First-principles data

GaZn$_{2}$LaGe (space group #44) was studied in PBEsol+D3(BJ), where its average volume per atom equals 18 Å³ per atom. YInSe2S (space group Cc) was studied in DFT-r2SCAN, where its average electron effective mass equals 0.35 m₀. beta-MoGe$_{2}$ (shear strain of +4.5% between the [001] and [100] directions) was studied in HSE12 (remark: without LO-TO splitting), where its maximum zone-center phonon frequency (no LO-TO splitting) equals 286 1/cm. Within r2SCAN+SOC, Th$_{2}$NiMgN$_{4}$ (space group #25) (shear strain of +3% between the [001] and [100] directions) is found to have a theoretical band gap E$_{g}$ of 0.0 eV.